crystal & symmetry & case & theory & remark & result \\
\hline
(1 1 1)-oriented monoclinic Al₂Si₂O₇ surface & C2/m, #12 & - & r²SCAN & perhaps lowered by a distortion & surface energy 0.70 J/m2 \\
orthorhombic Y₄Ni₂C₅ & Pmm2, #25 & - & r²SCAN & - & surface energy of the lowest termination of the easiest face at the C-rich limit 1.41 J/m² \\
rhombohedral Bi₂Ge₃Se₆ & R3m, #160 & - & r2SCAN+rVV10 & - & density 6.52 g/cm³; energy above competing phases 78 meV/atom; cohesive energy 3.30 eV/atom; states at Fermi level 0.16 per eV per atom \\
rhombohedral cadmium metastannate & - & neutral Vac_O defect & r2SCAN with the RPA's correction & - & energy of a vacancy of O with the RPA's correction 4.24 eV \\
alpha-zinc pyrovanadate & C2/c, #15 & neutral Va_V defect & r²SCAN & - & change of the net moment by a vacancy 1 μB \\
orthorhombic Ca₂₃Zr₄VO₃₂ & Cmmm, #65 & - & r2SCAN0 & - & volume 14.2 Å³/atom \\
Eu2MgGa3 & Cm & - & HSE06 & - & formation energy -0.44 eV/atom \\
(2 0 -1)-oriented monoclinic TiNb₂Te₆ surface & C2/m, #12 & - & r2SCAN+rVV10 & - & surface energy 0.21 J/m2 \\